We ran r2SCAN+rVV10 on bis(N,N'-diisopropylacetamidinato)iron adsorbed on bare Cu(111) (associative (non-dissociative) adsorption at 0.67 nm⁻²) (remark: partly dissociated, with a bond stretched by over 18%) and found that its shortest bond from adsorbate Fe to surface Cu is 2.49 Å, its shortest bond from adsorbate N to surface Cu is 2.09 Å, its largest change in Fe-N bond length on adsorption is 1.159 Å, its largest change in C-N bond length on adsorption is 0.065 Å and its largest change in C-H bond length on adsorption is 0.013 Å.
When an As dopant on an O site in m-HfO₂ (charge 0, spin 1/2, on the O site with 3 Hf at a mean 2.08 Å, about C1 symmetry, nucleus: O with 3 Hf at 2.02 to 2.27 Å, 2.64 Å from the atom with the most spin) is calculated with hybrid DFT (HSE06) (remark: this charge is never the stable one), the principal ¹⁷O hyperfine value (smallest in size) is -8.79 MHz, the principal ¹⁷O hyperfine value (middle in size) is -9.04 MHz, the principal ¹⁷O hyperfine value (largest in size) is -41.9 MHz and the core-polarization part of the isotropic ¹⁷O hyperfine coupling is 9.14 MHz.
We ran HSE06 on r2SCAN geometries on an O atom (bonded to 1 In, 1 Ga and 1 Zn at 1.92 to 2.04 Å) in amorphous 2:1:2 indium-gallium-zinc oxide (defect-free quenched configuration #2) (remark: such values missed their lab check; a learned potential made the glass) and found that its quadrupole coupling C_Q of ¹⁷O is 3.09 MHz.
When a Si dangling bond (backed by two Si and one Ge, a centre of the Pb family) near the interface of SiO₂ on Si₀.₅Ge₀.₅(001) coherently strained to Si (0.9 Å into the Si0.5Ge0.5 from interface 1, total charge +1, reaction: Si-H + H in a bond of the channel → bare Si + H2) is calculated with r2SCAN + harmonic transition-state theory (remark: one path at one site in one model; only H's modes are counted, with one too many at the saddle; no tunnelling; the same calculation in HSE06 missed its lab check), the kinetic isotope effect on the forward rate, hydrogen over deuterium (at 125 °C) is 1.6, the kinetic isotope effect on the forward rate, hydrogen over deuterium (at 400 °C) is 1.3, the kinetic isotope effect on the reverse rate, hydrogen over deuterium (at 125 °C) is 2.1 and the kinetic isotope effect on the reverse rate, hydrogen over deuterium (at 400 °C) is 1.7.